a search for surface states (r2SCAN+rVV10) gives MgZn2BeTe4 (I-4) a theoretical total extent of surface states into the band gap of 0.04 eV, a theoretical energy by which filled surface states extend into the bandgap of 0.00 eV and a theoretical in-gap extent of unoccupied surface states below the bulk CBM of 0.04 eV. r2SCAN meta-GGA predicts that Ca3Ga4O9 (Cmm2) has a CBM effective mass of 0.39 mₑ.